DFT results

Formula  Space group  Case  experimental value  Method  Remark  Result
FePO4  Cmcm  spins ferromagnetic  -  DFT-HSE06  -  calculated band gap E_g 2.45 eV
TiMo2Co2Si3  Cmcm  at 2 GPa  -  DFT-PBEsol  -  calculated band gap E_g 0.00 eV
Cd3Zn2S3Se2  Cm  +1.5% uniaxial strain along [001]  -  DFT-r2SCAN  -  direction-averaged hole mass m_h (harmonic mean) 0.333 m₀; ΔE vs. the undeformed cell 1.272 meV per atom; longitudinal stress in uniaxial tension (+) or compression (−) 1.260 GPa
NiPdGeSi  Pm  +1% biaxial strain in the (100) plane  -  MACE-MPA-0 (machine-learned potential)  -  volume 14.4 A^3/atom
WMoS3Se  P3m1  +1% biaxial strain in the (0001) plane  -  optB88-vdW  -  conduction-band effective mass 0.44 m₀
CrCdSTe  P3m1  -0.5% uniaxial strain along [1-100]  -  PET-OMat-S (machine-learned potential)  -  ΔE vs. the undeformed cell 0.104 meV per atom; longitudinal stress in uniaxial tension (+) or compression (−) -0.276 GPa
Ge3S2Se  P-3m1  -  -  MACE-MPA-0 (machine-learned potential)  -  polycrystalline shear modulus in the Voigt-Reuss-Hill approximation 32.31 GPa; VRH Young's modulus 83.44 GPa; second-order elastic constant C11 107.7 GPa; second-order elastic constant C12 38.35 GPa; second-order elastic constant C13 53.88 GPa; second-order elastic constant C33 91.63 GPa
Sc2InN3  I4/mmm  -0.5% biaxial strain in the (001) plane  -  DFT-PBE  -  softest optical mode frequency at q = 0 (negative if unstable) 132.2 cm⁻¹
YInB2N4  Cm  -  -  PET-OMat-S (machine-learned potential)  -  softest optical mode frequency at q = 0 (negative if unstable) 84.09 cm⁻¹
MgCd2Te3  P3m1  -1% biaxial strain in the (0001) plane  -  PET-OMat-S+D3(BJ) (machine-learned potential)  -  ΔE vs. the undeformed cell 1.354 meV per atom; average in-plane stress (σ_xx + σ_yy)/2 (tensile > 0) -0.651 GPa
RbSbP2  Fd-3m  -  -  DFT-PBE  -  volume 47.4 A^3/atom
TiTaRu2  P4/mmm  -  -  DFT-PBEsol  -  near-Fermi-level density of states (DOS, window half-width ≈ 0.2 eV) 0.782 states/eV per atom; mean Fermi speed 3.150 10⁵ m/s
GeSSe  P1  -  -  DFT (LDA)  -  heat of formation -0.30 eV atom⁻¹
Sr2Cu3InO7  Pmmm  -  -  DFT-PBE  -  volume 12.7 A^3/atom
fluorite-type NiSi2  -  +1.2% biaxial strain in the (001) plane  -  DFT-r2SCAN  -  near-Fermi-level density of states (DOS, window half-width ≈ 0.2 eV) 0.282 states/eV per atom; mean Fermi speed 7.391 10⁵ m/s
Sr2TiNbO6  P4/mmm  +1.5% biaxial strain in the (001) plane  -  DFT-PBE  -  length of lattice vector a 4.067 Å; c lattice constant 7.943 Å; mass per unit volume 5.207 g/cm^3; average nearest-neighbor distance ⟨d_NN⟩ 2.158 Å; shortest Ti–neighbor distance in the first coordination shell 1.977 Å; longest Ti–X distance (X = first-shell neighbor) 2.034 Å
BiOI  -  atomically thin sheet, +2% uniaxial strain along a shortest lattice vector  -  PBE0@PBE  -  calculated band gap E_g 3.05 eV
w-BN  P63mc  -  BN (phase not stated): static permittivity 7.1 (298 K, from infrared measurement)  DFT (LDA)  -  static k value 6.7
TiSi  Cmmm  +3% biaxial strain in the (100) plane  -  DFT-r2SCAN  -  near-Fermi-level density of states (DOS, window half-width ≈ 0.2 eV) 0.565 states/eV per atom; average in-plane stress (σ_xx + σ_yy)/2 (tensile > 0) 5.487 GPa
NbW2CN2  P3m1  -  -  WC  doubtful: it includes the strain energy of another functional's geometry  heat of formation -0.57 eV atom⁻¹
rock-salt TiN  Fm-3m  +3% biaxial strain in the (001) plane, other dimensions held  -  PET-MAD-S 1.6 (machine-learned potential)  without LO-TO splitting  top zone-centre optical mode 526 cm⁻¹
SnZrS2Se2  -  atomically thin sheet  -  DFT-HSE06  -  ionization potential (IP) 6.26 eV
MgSn2GeO4  Cm  -  -  rev-vdW-DF2  -  volume 17.0 A^3/atom
brookite TiO2  Pbca  +3% biaxial strain in the (100) plane, other dimensions held  -  DFT-PBE  -  ΔE vs. the undeformed cell 22.06 meV per atom; average in-plane stress (σ_xx + σ_yy)/2 (tensile > 0) 9.477 GPa